a-Al2O3 with a surface OH coverage of 7.2 per nm², MoCl5 adsorbed on a full inhibitor layer of butylphosphonic acid (bound by BuPO3H2 + OH* → PC4H10O3* + H2O; 5.4 per nm²), 1.11 nm² supercell, gas pressure 10 Pa by transition-state theory on HSE06-D3(BJ)//r2SCAN+rVV10 (remark: not checked against measurements; one patch of a glass that a learned potential made; the reference layer relaxed to a lower form; the slab has a lower form; with estimated vibrations) -> log10 θ_mol,eq (fractional, non-reactive) at 400 °C -9.0
gaseous Mo(acac), name: (acetylacetonato)molybdenum by ωB97M-V//ωB97X-D3(BJ) (remark: the quartet is spin-contaminated, so the true gap may differ much; a ground state's spin is unsure) -> E_elec(S = 3/2) − E_elec(S = 5/2) 0.13 eV
polar dissociation of an isolated SnF(NH2)3 molecule to SnF(NH2)2⁺ and NH2⁻ by electron impact by CCSD(T)//ωB97X-D3(BJ) (remark: not checked against measurements) -> thermodynamic threshold energy at 0 K 10.02 eV
NH3-facilitated splitting of the Si–N linkage of Si(OH)3-NHSiH3 (a molecular model of silicon nitride) by water in aqueous media, plus 3 explicit H2O, etchant conc. 1 M, proceeding associatively by ωB97M-V/C-PCM//B3LYP-D4 (remark: this method missed its lab check) -> G(reactant complex) − G(separated reactants) at 25 °C 32.1 kJ/mol, Gibbs free energy of the first transition state (Si-O bond formation) relative to the separated reactants at 25 °C 55.1 kJ/mol, G(first intermediate, adduct) − G(separated reactants) at 25 °C 58.5 kJ/mol, Gibbs energy ΔG of the 2nd intermediate (addition complex) relative to the infinitely separated reactants at 25 °C 46.9 kJ/mol, Gibbs free energy of TS3 (H transfer) relative to the separated reactants at 25 °C 68.6 kJ/mol, Gibbs energy of the third reaction intermediate (adduct) minus the summed Gibbs energies of the individual reactants at 25 °C 36.8 kJ/mol
gadolinium and tantalum co-doped HfO2, monoclinic P21/c polymorph, 12.5% and 12.5% of cation sites respectively, fully relaxed, single Hf24Gd4Ta4O64 SQS by r2SCAN+rVV10 (remark: not checked against measurements) -> B_VRH 164 GPa, modulus of rigidity (Hill average) 95 GPa
Si3N4 on polar-face GaN, N atom (bonded to 2 Si at 1.64 to 1.66 Å with an angle of 117°; 2.7 Å from the defect's centre; 3.5 Å into the amorphous Si3N4 from the interface at the Ga face (0001) of GaN) at an N vacancy (charge +1; 5.1 Å into the amorphous Si3N4 from the interface at the Ga face (0001) of GaN) in a stack by PBEsol ΔSCF on HSE06 geometries (remark: atoms' shifts narrowly missed their lab check; one small model of the interface; includes a wider rearrangement of the stack; atoms move off their sites) -> N 1s core-level shift (CLS) referenced to the same atom in the defect-free cell -1.54 eV, initial-state term of ΔEB(N 1s) relative to the same atom in the defect-free model -1.13 eV, N 1s ΔBE, final-state part (with defect minus without, same atom) -0.41 eV
dissociation of adsorbed cyclo[CH(O)CHCHCHCH] into cyclo[CCH(O)CHCHCH]* and H* on Rh(211) by harmonic transition-state theory on RPBE//rev-vdW-DF2 -> log₁₀ of the forward rate constant kf (s⁻¹) at 200 °C 1.1, log₁₀ of the forward rate constant kf (s⁻¹) at 300 °C 3.2, log₁₀ of the forward rate constant kf (s⁻¹) at 400 °C 4.6, log10 of the backward rate constant in site⁻¹ s⁻¹ at 300 °C and unit coverages 7.6
rearranged form of fluorinated β-Ga2O3(010), with terminal F and bridging F, after replacing 4.4 O per nm² by 2 F each, removal of one surface atom as GaF3(g), 1.37 nm² supercell by HSE06//r2SCAN+rVV10 (remark: not checked against measurements; a rebuilt layer, which a real surface needn't reach; an upper bound) -> ΔE_removal at the most favorable site found, with any ligands drawn from the surface 3.08 eV
the aqueous reaction H2O2 + In(OH)2(OGa(OH)2(H2O))(H2O) → Ga(OH)2(OOH)(H2O) + In(OH)3(H2O), undissociated molecules at 1 mol/L in pure water, no explicit solvent by r2SCAN-D4/SMD//B3LYP-D4 (remark: checked against only a few measurements) -> reaction free energy at 25 °C 47.7 kJ/mol
one Zn atom on free-standing monolayer 1H-TaS2 with one Ta vacancy, at its deepest site by rev-vdW-DF2 -> normal distance to the central plane of the 2D layer 1.42 Å, QTAIM charge of Zn 0.80 e, Hirshfeld magnetic moment of Zn 0.00 μB, net magnetic moment (spin) 0 μB, nearest-neighbor Zn–S distance 2.25 Å
interstitial fluorine just below the silicon-terminated (111) surface of C54-phase TiSi2, axes a < b < c, 1.5 F atoms/nm², most stable site up to 2.15 Å deep by RPBE on rescaled rev-vdW-DF2 geometries (remark: the same calculation in rev-vdW-DF2 missed its lab check on pure metals; the clean surface is partly reconstructed) -> solution energy E_sol of F relative to HF(g) − ½ H2(g) (E_sol < 0 exothermic) 2.36 eV, relative energy vs. surface F 3.39 eV
vacuum-separated Hf0.5Zr0.5O2 (011) slab containing 8 cation planes and constructed from the antipolar orthorhombic structure (space group Pbca), bare slab with cations ordered in alternating Hf and Zr planes, Miller indices for a 10.0 × 5.2 × 5.1 Å cell by LDA on r2SCAN+rVV10 geometries (remark: not checked against measurements) -> surface formation energy (mean of both faces) 1.98 J/m2, energy with respect to the bulk monoclinic (P21/c) phase 589.9 meV per cation, bulk energy of the parent phase with respect to monoclinic P21/c bulk 26.8 meV per cation, magnitude of the vacuum-level step across the film 0.05 eV